Simulation summary

joegoldsteinite (MnCr2S4), (100) facet; r2SCAN (remark: may be polar); E_surf 0.86 J/m2